Simulation summary

[HSE06] RaPbHf2S6 (space group R3, no. 146): computed least direct gap = 2.08 eV
[r2SCAN] Li2MgAu3 (space group P-3m1, no. 164): volume = 16 Å³/atom
[PBEsol] LiNiZn (space group Imm2, no. 44): volume = 12 Å³/atom
[r2SCAN] DyPdGa2 (space group Cmcm, no. 63) (remark: 4f levels left out): computed band gap = 0.0 eV
[r2SCAN] LuY(BO3)2 (space group R-3, no. 148): mean mass of the heavier carrier = 1.80 mₑ, ratio of the heavier carrier's mean mass to the lighter one's = 1.52
[r2SCAN+rVV10 with independent particles and HSE06's gap, where absorption reaches 1 per μm] BaTeI (space group P21/c, no. 14) (remark: by direct transitions alone, 0.45 eV above the indirect gap): photon energy at which absorption reaches 1 per μm = 1.71 eV
[r2SCAN] ScMgPd3 (space group I4mm, no. 107): density = 7.86 g/cm³, energy above competing phases = 105 meV/atom, cohesive energy = 4.35 eV/atom, states at Fermi level = 0.41 per eV per atom
[r2SCAN+rVV10] Hf3Hg2B4 (space group P-3m1, no. 164): density = 13.37 g/cm³, energy above competing phases = -2 meV/atom, cohesive energy = 5.96 eV/atom, states at Fermi level = 0.17 per eV per atom
[r2SCAN+rVV10] Si7PH7 (space group Pm, no. 6): mean electron mass = 0.39 m_e
[HSE06] Na2ZnSnS4 (space group I-4): computed band gap = 3.1 eV; vs experimental value: band gap = 3.1 eV (tetragonal)
[r2SCAN+rVV10] Cs2GeO3 (space group C2/m, no. 12): density = 4.50 g/cm³, cohesive energy = 4.27 eV/atom
[r2SCAN+rVV10] NH4SiH2Cl (space group P-1, no. 2): net moment = 0.0 μB/atom
[r2SCAN+rVV10] Sr2AcN2 (space group P-3m1, no. 164): density = 5.45 g/cm³, energy above competing phases = 5 meV/atom, cohesive energy = 4.43 eV/atom, states at Fermi level = 0.18 per eV per atom
[HSE06] As4S (space group Pmma, no. 51): computed band gap = 1.2 eV
[r2SCAN, of the electrons alone, at long wavelengths] ZrSn2S6 (space group P-3m1, no. 164): refractive index = 2.574, birefringence = 0.714
[HSE06] ScRhO3 (space group R-3, no. 148): computed least direct gap = 3.66 eV